Calculations on MgIn₂Ga (space group Cmce) with r2SCAN yield a volume per atom of 23 Å3/atom.